Computed values

the reaction Mo((CH3)3CN)2(NH3)* → Mo((CH3)3CN)2* + NH3* on Mo/N-terminated β-Mo2N(001) was studied in rev-vdW-DF2, where its Mo-N bond length in the transition state (breaking bond) equals 2.97 Å, its ν_imag of the transition state (magnitude, slab frozen) equals 147 cm-1, its Bader charge on the adsorbate in the transition state (net) equals -0.80 e and its change in forward activation energy on including zero-point energy equals -0.07 eV.

Within r2SCAN, He migration by the interstitial mechanism in VSi2 in P6222 (at the highest saddle for diffusion in three dimensions, He next to 1 V and 2 Si) is found to have a closest He-V contact of 1.62 Å, a closest He-Si contact of 1.92 Å, a He offset from the nearest ideal Si position of 1.48 Å and a site-to-site distance d for the He jump of 2.38 Å.

An O atom (neighbours Ga at 1.88 Å (which has 4 O), Ga at 1.91 Å (4 O), In at 2.18 Å (5 O), In at 2.26 Å (5 O)) in amorphous In-Ga-O with In:Ga = 1:1 (quenched structure 8, no defects) was studied in LAK ΔSCF on r2SCAN geometries (remark: not checked against measurements; a learned potential made the glass), where its E_B(O 1s) − ⟨E_B(O 1s, defect-free film)⟩ equals 0.94 eV.

Within transition-state theory on HSE06-D3(BJ)//r2SCAN+rVV10 with a ωB97M-V cluster correction, the reaction O-H* + SiH3(NsBu2) → O-SiH2(NsBu2)* + H2 (first ligand exchange; NsBu2 = di-sec-butylamido) on α-cristobalite SiO2(101) slab with 4.9 single Si–OH groups per square nanometer of surface (simulation cell of area 1.63 nm²) (remark: r2SCAN+rVV10 missed its lab check on barriers) is found to have a log10(k/s⁻¹) from the adsorbed state at 100 °C of -9.1, a log10(k/s⁻¹) from the adsorbed state at 200 °C of -4.6, a log10(k/s⁻¹) from the adsorbed state at 300 °C of -1.7 and a log10(k/s⁻¹) from the adsorbed state at 400 °C of 0.3.

Within binary-encounter-Bethe (BEB) theory on Hartree-Fock orbitals with an ωB97M-V threshold, gaseous Sb(CF3)3 (name: tris(trifluoromethyl)antimony) (remark: this method missed its lab check) is found to have a maximum total electron ionization cross section σ_max of 15.2 Å².

the SiH3-H + ClO⁻ reaction (Si–H oxidation in water) (microsolvated by 3 additional H2O, c(etchant) = 1 mol/L, oxidation in multiple steps) was studied in LC-ωPBE-D3(BJ)/SMD//B3LYP-D4 (remark: this method missed its lab check; only the oxidant's O transfer was searched, and its Cl transfer may be much faster), where its Gibbs free energy barrier at 25 °C (largest rise from the reactants or any preceding minimum) equals 119.0 kJ/mol and its log10 of the Eyring rate constant per bond (s⁻¹) at 25 °C and 1 M etchant equals -8.1.

V-doped 4H-SiC (P6₃mc, 3.0×10²¹ cm⁻³, 6.25% of Si sites substituted) (periodic array of neutral dopants, site beside 4 C (quasi-cubic), at the undoped r2SCAN lattice, no spin-orbit coupling) was studied in r2SCAN (remark: not checked against measurements), where its spin-down (minority) shift on doping of the lowest branch of the split conduction band edge equals -0.079 eV, its share of the minority-spin CBM spectral weight carried by the lowest split level equals 76 %, its energy of the second-lowest minority-spin CBM-derived level relative to the undoped CBM equals 0.323 eV and its spectral weight of the second-lowest CBM-derived level (minority spin) equals 8 %.

the TiSi2(131) surface step CH3CH2C(ad) → CH3CHC(ad) + H(ad) (Strukturbericht C54, Si/Ti-terminated, cell edges a < b < c) was studied in r2SCAN+rVV10//rev-vdW-DF2 (remark: not checked against measurements), where its ΔE_rxn (species adsorbed separately) equals 0.31 eV.

A pair made of Ge on the Al site and Zr on the Al site (GeAl–ZrAl) in wurtzite AlN (charge -1, spin 1/2, about Cs symmetry, nucleus: N with 3 Al at 1.85 to 1.89 Å and 1 Zr at 2.14 Å, 2.14 Å from the atom with the most spin, mean of 2 alike) was studied in HSE06, where its smallest-magnitude principal value of the ¹⁴N hyperfine tensor equals -1.08 MHz, its ¹⁴N HFC principal value A_ii (second largest in magnitude) equals -1.40 MHz, its largest-magnitude principal value of the ¹⁴N hyperfine tensor equals 3.29 MHz and its core spin-polarisation contribution to the ¹⁴N Fermi contact term equals -0.91 MHz.

Within HISS, a pair made of Al on the Zn site and a Ga-site vacancy (AlZn–VGa) in Ga1 In1 O4 Zn1 in P2/m, No. 10 (no cation disorder, net spin moment per supercell 1 μB in charge state +1 and 0 μB in charge state 0) (remark: one charge is never the lowest (negative U)) is found to have a generalized coordinate change ΔQ, charge states +1/0 of 3.27 amu^½ Å and a peak atomic displacement for the +1/0 charge-state pair of 0.25 Å.

Within optB88-vdW//rev-vdW-DF2, the reaction Hf(NH2)Br2* → HfBr2* + NH2* on Hf/N-terminated HfN(100) (remark: the same calculation in rev-vdW-DF2 missed its lab check) is found to have an E_a from the adsorbed reactant of 0.95 eV.

Within PBEsol, N diffusion along the Σ3(112)[1-10] symmetric tilt GB in bcc Ta (remark: the same calculation in r2SCAN missed its lab check) is found to have an energy difference between substitutional N and the most stable state of N there of 2.90 eV and a relative energy of interstitial N, referenced to the most stable N state there of 0.00 eV.